Simulation summary

Within DFT (PBEsol), aluminum antimonide in R-3m (at p = 2 GPa) is found to have an elastic constant C44 of 10.92 GPa.
CrHfN2 in P-6m2 was studied in PET-OMat-S (machine-learned potential), where its elastic constant C44 equals 153.9 GPa, its Poisson's ratio ν_H in the Hill approximation equals 0.269, its longitudinal sound velocity v_l (polycrystalline) equals 6.727 km/s, its aggregate shear-wave velocity V_S equals 3.780 km/s and its θ_D^el equals 583.9 K.